DFT results

Q: What does PBEsol give for Al5PAs2Sb2 [Imm2] (remark: doubtful: it includes the strain energy of another functional's geometry)?
A: The formation energy from the elements is -0.3 eV/atom.

Task: estimate the PBEsol result for ordered In0.25Al0.75As0.5P0.5 [C2, #5].
Answer: formation energy from the elements -0.4 eV/atom

Q: What does r2SCAN+rVV10 give for NbTe4W [P-6m2, #187] (remark: doubtful: it includes the strain energy of another functional's geometry)?
A: The formation energy from the elements is -0.3 eV/atom.

In experiments on IIn (Cmcm), the formation enthalpy is -116.3 kJ/mol (298 K).
Task: estimate the PBEsol result for IIn [F-43m, #216].
Answer: formation energy from the elements -0.4 eV/atom

Q: What does PBE give for O6V2Zn [C2/m, #12]?
A: The formation energy from the elements is -2.1 eV/atom.

Task: estimate the SevenNet-0 (machine-learned potential) result for InGe2NbO6 [P4/mmm].
Answer: formation energy from the elements -1.3 eV/atom

Q: What does r²SCAN give for SeSnTeZn [P4/mmm, #123]?
A: The formation energy from the elements is -0.3 eV/atom.

Task: estimate the PBE result for ordered Sn0.375Si0.125Ge0.5 [P3m1, #156] (remark: doubtful: it includes the strain energy of another functional's geometry).
Answer: formation energy from the elements 0.1 eV/atom

Task: estimate the PW91 result for ordered Si0.5Sn0.5 [P3m1, #156].
Answer: formation energy from the elements 0.1 eV/atom

Q: What does PBEsol give for ordered In0.8Ga0.2P0.2Sb0.8 [Cm, #8]?
A: The formation energy from the elements is -0.1 eV/atom.

Task: estimate the PET-OMat-S (machine-learned potential) result for LaPtSn [F-43m].
Answer: formation energy from the elements -0.9 eV/atom

Task: estimate the LDA result for ordered In0.25Ga0.75S [P3m1, #156].
Answer: formation energy from the elements -0.8 eV/atom